Calculated properties

Formula, Space group, Method, Result
K1 P2 S6 Sc1, "Fdd2, No. 43", r2SCAN+rVV10, average net Bader charge per K atom 0.83 e; average net Bader charge per Sc atom 1.87 e; average net Bader charge per P atom 1.32 e; average net Bader charge per S atom -0.89 e
Mg1 Sn3 Sr3, "C2/m, No. 12", r²SCAN, average net Bader charge per Sr atom 1.33 e; average net Bader charge per Mg atom 1.37 e; average net Bader charge per Sn atom -1.79 e
Ru1 Ta2 W1, "Fm3̄m, No. 225", r²SCAN, average net Bader charge per Ta atom 1.03 e; average net Bader charge per W atom -0.83 e; average net Bader charge per Ru atom -1.23 e
Cl1 Cs6 Dy21 S34, "C2/m, No. 12", r2SCAN+rVV10, average net Bader charge per Cs atom 0.84 e; average net Bader charge per Dy atom 1.95 e; average net Bader charge per S atom -1.33 e; average net Bader charge per Cl atom -0.85 e
LaHfSn, P4/nmm, r²SCAN, average net Bader charge per La atom 1.26 e; average net Bader charge per Hf atom 0.64 e; average net Bader charge per Sn atom -1.89 e
Bi2 In3 Mg4, "P1̄, No. 2", r2SCAN+rVV10, average net Bader charge per Mg atom 1.39 e; average net Bader charge per In atom -0.81 e; average net Bader charge per Bi atom -1.57 e
As4 La2 Mn1 Pd3, "P4̄m2, No. 115", r²SCAN, average net Bader charge per La atom 1.63 e; average net Bader charge per Mn atom 0.74 e; average net Bader charge per Pd atom -0.50 e; average net Bader charge per As atom -0.63 e
In4 Mg3 Sr2, "Cmce, No. 64", r²SCAN, average net Bader charge per Sr atom 1.30 e; average net Bader charge per Mg atom 1.27 e; average net Bader charge per In atom -1.61 e